{"formula": "β-Si3N4(0001) with respective NH2 and NH surface densities of 6.0 and 6.0 nm⁻²", "case": "reaction N-H* + B(OiPr)3 → N-B(OiPr)2* + iPrOH (first ligand exchange), 1.50 nm² cell", "xc": "transition-state theory on HSE06-D3(BJ)//r2SCAN+rVV10", "remark": "r2SCAN+rVV10 missed its lab check on barriers; a higher saddle may lie on the way", "log10 surface reaction rate constant (s⁻¹, from the adsorbed state, 100 °C)": -5.6, "log10 surface reaction rate constant (s⁻¹, from the adsorbed state, 200 °C)": -1.8, "log10 surface reaction rate constant (s⁻¹, from the adsorbed state, 300 °C)": 0.7, "log10 surface reaction rate constant (s⁻¹, from the adsorbed state, 400 °C)": 2.5}
{"formula": "amorphous SiO2 surface bearing 4.1 OH per square nanometre", "case": "etch step (*O)2SiF2 + HF(g) → (*O)SiF3 + *OH (HF breaking the Si-O back bond), at a site where one Si atom starts bonded to F at 1.58, F at 1.58, O at 1.59, O at 1.61 Å, 1.45 nm² cell", "xc": "transition-state theory on ωB97M-V//r2SCAN+rVV10 with a CCSD(T) cluster correction", "remark": "r2SCAN+rVV10 missed its lab check on barriers; one patch of a glass that a learned potential made; one site of one small amorphous model; the surface is metastable, as it has a lower form", "log10 k_ads→TS (s⁻¹) at 25 °C, adsorbed state as reactant": -7.2, "log10 k_ads→TS (s⁻¹) at 250 °C, adsorbed state as reactant": 1.1, "log10 k_ads→TS (s⁻¹) at 600 °C, adsorbed state as reactant": 5.6}
{"formula": "2×1 reconstruction of the clean Ge(001) surface", "case": "reaction AsCl3(g) → AsCl2* + Cl* (dissociative adsorption; the two halves go to the two atoms of one dimer) at whichever two nearby dimer atoms give the lowest path (bare Ge and bare Ge), 2.56 nm² cell", "xc": "transition-state theory on HSE06-D3(BJ)//r2SCAN+rVV10", "remark": "r2SCAN+rVV10 missed its lab check on barriers", "log10 k_ads→TS (k in s⁻¹) at 300 °C": 11.8, "log10 k_ads→TS (k in s⁻¹) at 400 °C": 11.9, "log10 k_ads→TS (k in s⁻¹) at 500 °C": 11.9}
{"formula": "Si(001)-(2×1) with SB steps having rebonded edges and H passivation away from the reaction site", "case": "reaction CH3* + H* → CH4(g) (recombinative desorption) at the two atoms of the upper terrace's last dimer (Si-CH3 and Si-H), 4.73 nm² cell", "xc": "transition-state theory on rev-vdW-DF2//r2SCAN+rVV10", "remark": "r2SCAN+rVV10 missed its lab check on barriers; a bare dimer is flat rather than buckled in some state", "lg(k/s⁻¹) at 400 °C": -6.3, "lg(k/s⁻¹) at 600 °C": -1.8, "lg(k/s⁻¹) at 800 °C": 1.1, "lg(k/s⁻¹) at 1000 °C": 3.0}